First-principles data

When the silver tantalum oxide AgTa₃O₈ in P2₁/c, No. 14 is calculated with r2SCAN, the shear modulus is 53 GPa and the Young's modulus is 142 GPa.
We ran r2SCAN on HgPb4 in I4/m and found that its shear modulus is 7 GPa and its Young's modulus is 21 GPa.
We ran r²SCAN+rVV10 on the copper nickel sulfide CuNiS₂ in P3m1, No. 156 and found that its shear modulus is 23 GPa and its Young's modulus is 64 GPa.
When the actinium mercury oxide Ac₂HgO₂ in I4/mmm, No. 139 is calculated with r2SCAN, the shear modulus is 20 GPa and the Young's modulus is 53 GPa.
We ran r2SCAN on the potassium mercury tin selenide K₂HgSnSe₄ in I4̄2m, No. 121 and found that its shear modulus is 13 GPa and its Young's modulus is 33 GPa.
We ran r²SCAN+U+rVV10 on VAlSe₂O₈ in P2₁/c, No. 14 and found that its shear modulus is 31 GPa and its Young's modulus is 76 GPa.
We ran r²SCAN+rVV10 on Th₂N₂S in P3̄m1, No. 164 and found that its shear modulus is 67 GPa and its Young's modulus is 173 GPa.
When Sc5P3 in P63/mcm is calculated with r²SCAN+rVV10, the shear modulus is 75 GPa and the Young's modulus is 182 GPa.
We ran r²SCAN+rVV10 on the indium aluminum phosphide InAl₃P₄ in P4̄3m, No. 215 and found that its shear modulus is 46 GPa and its Young's modulus is 116 GPa.
When Ruddlesden–Popper V₂Sr₃O₇ in I4/mmm, No. 139 is calculated with r²SCAN+U, the shear modulus is 77 GPa and the Young's modulus is 197 GPa.
We ran r2SCAN on Y₄CN in C2/m, No. 12 and found that its shear modulus is 41 GPa and its Young's modulus is 104 GPa.
We ran r2SCAN on CrB-type scandium monosilicide and found that its shear modulus is 76 GPa and its Young's modulus is 184 GPa.
We ran r²SCAN+rVV10 on Ca₁₀Sb₄O₃ in I4/mmm, No. 139 and found that its shear modulus is 35 GPa and its Young's modulus is 86 GPa.
When B2 RuGa in Pm-3m is calculated with r2SCAN, the shear modulus is 103 GPa and the Young's modulus is 269 GPa.
We ran r2SCAN on the actinium germanide AcGe₂ in I4₁/amd, No. 141 and found that its shear modulus is 20 GPa and its Young's modulus is 55 GPa.
When platinum monoboride (PtB) in R3̄m, No. 166 is calculated with r²SCAN+D4, the shear modulus is 68 GPa and the Young's modulus is 183 GPa.
We ran r2SCAN on TiNb3O6 in R-3 and found that its shear modulus is 79 GPa and its Young's modulus is 205 GPa.
When the yttrium iron silicide YFeSi in P4/nmm, No. 129 is calculated with r2SCAN, the shear modulus is 59 GPa and the Young's modulus is 146 GPa.
When the rubidium gadolinium molybdenum oxide Rb₅GdMo₄O₁₆ in P2/m, No. 10 is calculated with r²SCAN+U, the shear modulus is 18 GPa and the Young's modulus is 46 GPa.
We ran r²SCAN+rVV10 on rock-salt LaP in Fm-3m and found that its shear modulus is 49 GPa and its Young's modulus is 121 GPa.
When intermetallic Sc₂CoZn in Fm3̄m, No. 225 is calculated with r2SCAN, the shear modulus is 50 GPa and the Young's modulus is 126 GPa.
When intermetallic Sc₂CoIn in P4/mmm, No. 123 is calculated with PBEsol, the shear modulus is 41 GPa and the Young's modulus is 107 GPa.
When the lithium barium phosphide Li₃BaP₂ in C2/m, No. 12 is calculated with r²SCAN+rVV10, the shear modulus is 31 GPa and the Young's modulus is 75 GPa.
When La4Os6O19 in I23 is calculated with r2SCAN, the shear modulus is 66 GPa and the Young's modulus is 171 GPa.